Calculated properties

triclinic VMoO5(OH) (P-1, triclinic) by the RPA on parting layers (on PBEsol's orbitals, with r2SCAN+D4's spacing and relaxation) => exfoliation energy in the random phase approximation 20.3 meV/Å²
orthorhombic Sc5SiSb4 (111) surface (Cmcm, orthorhombic) by r2SCAN meta-GGA => surface energy 0.61 J m-2
Ti3Os5Ge2 (P4/mbm), (301) surface by r2SCAN meta-GGA => surface energy 1.70 J m-2
Sc2Fe2RuAl (Cmcm), (011) surface by r2SCAN meta-GGA => WF 3.48 eV
rhombohedral ordered GeTe0.25Se0.75 (R3m, rhombohedral) by r2SCAN+rVV10 => energy cost of the most favourable interchange of two atoms of different species 1.19 eV
HgInGaSnP4 (I-4) by HSEsol => calculated lowest direct bandgap 1.23 eV, volumetric mass density 5.56 g/cc, energy relative to competing phases 9 meV per atom
hexagonal titanium tungsten nitride TiW2N3 (P-62c, hexagonal) by r2SCAN meta-GGA => bulk modulus 375 GPa
orthorhombic AgAl3As2S2 (Pmc21, orthorhombic) by r2SCAN meta-GGA => ΔEf -0.75 eV/atom
RbErS2 (R-3m), (10-11) surface by r2SCAN meta-GGA => surface energy 0.56 J m-2
ScAlAs2 (I-42d) by HSE06+D3 => calculated lowest direct bandgap 2.11 eV, calculated energy gap including spin-orbit interaction 1.87 eV, volumetric mass density 3.76 g/cc, energy relative to competing phases 397 meV per atom
orthorhombic yttrium silicide YSi3 (041) surface (Cmcm, orthorhombic) by r2SCAN+rVV10 => WF 4.39 eV
monoclinic HgCdZn(SH)S2Cl (001) surface (P21/m, monoclinic) by HSE06, as a correction to r2SCAN+rVV10 => ionisation energy (IE) of the most stable crystal face calculated with HSE06 7.58 eV, E_vac − EC (HSE06) 5.11 eV
Hf2ZrO6 (P21/c) by HSE06 hybrid DFT => calculated lowest direct bandgap 5.39 eV
Sc2Ti2N3 (C2/m) by r2SCAN meta-GGA => maximum on-site magnetic moment 0.32 Bohr magnetons, Js 0.16 T, absolute spin polarisation at the Fermi level 30 %, energy change from FM to the most stable non-FM ordering 12.5 meV per magnetic atom
Y4O4TeF2 (R-3m) by r2SCAN meta-GGA => magnetic moment per atom 0.00 μB per atom
tetragonal Nb-Re compound Nb2Re (213) surface (I4/mmm, tetragonal) by r2SCAN meta-GGA => surface energy 3.10 J m-2
cubic Hf-Au-Al compound HfAuAl (F-43m, cubic) by r2SCAN meta-GGA => rigidity modulus 66 GPa, elastic modulus 171 GPa
monoclinic strontium yttrium oxide Sr3Y4O9 (C2/m, monoclinic) by HSE06 hybrid DFT => volume 15.1 Å³/atom
trigonal sodium silver gallium oxide NaAgGa2O4 (P-3m1, trigonal) by HSE06 hybrid DFT => ΔEf -1.59 eV/atom
tetragonal ordered AlAs0.5P0.5 (P-4m2, tetragonal) by r2SCAN meta-GGA => ΔEf -0.68 eV/atom
orthorhombic lithium yttrium hydride LiYH4 (Pban, orthorhombic) by G0W0 from r2SCAN, before the exciton => calculated fundamental gap from G0W0 without electron–hole interaction 4.28 eV
rhombohedral Ca3CdZnAs2S2 (R-3m, rhombohedral) by r2SCAN+rVV10 => rigidity modulus 39 GPa, elastic modulus 98 GPa
R-Nb2O5 by a fit to the RPA's screening (on r2SCAN's bands) => range-separation parameter 1.32 Å⁻¹
rhombohedral aluminum chromium oxide AlCrO3 (R32, rhombohedral) by HSE06 hybrid DFT => magnetic moment per atom 0.00 μB per atom
NaMg11Hf11TiB48 (P6/mmm) by r2SCAN meta-GGA => volumetric mass density 6.62 g/cc, E_coh per atom 6.02 eV/atom, total DOS at the Fermi energy 0.115 per eV per atom
rhombohedral NaSbTe2 (R-3m, rhombohedral) by r2SCAN+rVV10 => ΔEf -0.53 eV/atom
orthorhombic Rb2Cd2BrCl5 (Pmc21, orthorhombic) by r2SCAN+rVV10 => magnetic moment per atom 0.00 μB per atom
hexagonal HoZnPO (P63mc, hexagonal) by r2SCAN meta-GGA (remark: 4f moments left out) => magnetic moment per atom 0.00 μB per atom
cubic silver tungsten oxide AgWO3 (Pm-3m, cubic), v_O^× defect, oxygen-rich environment by r2SCAN meta-GGA => E_form 4.84 eV
rhombohedral ordered InTe0.5Se0.5 (R3m, rhombohedral) by r2SCAN meta-GGA => volumetric mass density 5.31 g/cc, energy relative to competing phases 20 meV per atom, E_coh per atom 2.96 eV/atom
orthorhombic Pd-Hg compound Pd3Hg7 (Immm, orthorhombic) by r2SCAN meta-GGA => rigidity modulus 17 GPa, elastic modulus 47 GPa
delta-Pd2Al3 (P-3m1) by r2SCAN+rVV10 => magnetic moment per atom 0.00 μB per atom